Calculated properties

Task: estimate the MACE-MPA-0 (machine-learned potential) result for Ti₂As (P4/nmm) (using the Sc₂As cell parameters).
Answer: lowest optical phonon at the zone centre (negative if imaginary) 37.40 cm⁻¹

Task: estimate the PET-OMAD-S (machine-learned potential) result for WMo₂ (Cmmm).
Answer: formation energy 0.00 eV per atom